DFT results

- O vacancy with added 2 H near the interface of SiO2 on Si(001) (model 3), in the amorphous SiO2, 0.4 Å away from interface 1: r2SCAN (remark: one site in one model; shallow levels aren't counted) stable charge across the gap of Si 0.00 e
- V_O near the interfaces of a Hf0.5Zr0.5O2/SiO2 bilayer on Si(001), 1.6 Å into the amorphous SiO2 from interface 2, the first interface of SiO2 with Hf0.5Zr0.5O2, at a site bonded to 2 Si: HSE06 (remark: one site in one model; shallow levels aren't counted) stable charge across the gap of Si 0.00 e
- fluorine–oxygen-vacancy complex in the vicinity of the Si(001)–HfSiO4 interface, 0.4 Å deep in a-HfSiO4 from interface 1 (top (001) surface of Si): HISS (remark: one site in one model; shallow levels aren't counted) stable charge across the gap of Si 1 e